Task: estimate the r2SCAN meta-GGA result for Pd₃Mn₂Li (P2/m).
Answer: net magnetic moment μ 0.00 Bohr magnetons per atom

Q: What does HSE06 hybrid DFT give for Cu2RuO5 (P1)?
A: The net magnetic moment μ is 0.12 Bohr magnetons per atom.

Q: What does r2SCAN meta-GGA give for CuBa₂Se₃ (P4/mmm)?
A: The net magnetic moment μ is 0.00 Bohr magnetons per atom.

Q: What does r2SCAN meta-GGA give for ZrSr₃O₅ (P2₁)?
A: The net magnetic moment μ is 0.00 Bohr magnetons per atom.

Task: estimate the r2SCAN+rVV10 result for Zn₂GaO₆As (P2₁/m).
Answer: net magnetic moment μ 0.00 Bohr magnetons per atom

Q: What does r2SCAN meta-GGA give for Ti₄B₂N (C2/m)?
A: The net magnetic moment μ is 0.00 Bohr magnetons per atom.

Q: What does r2SCAN meta-GGA give for MnGeO₄ (Pmn2₁)?
A: The net magnetic moment μ is 0.00 Bohr magnetons per atom.

Q: What does r2SCAN meta-GGA give for Sn₂AgHf (P4/nmm)?
A: The net magnetic moment μ is 0.00 Bohr magnetons per atom.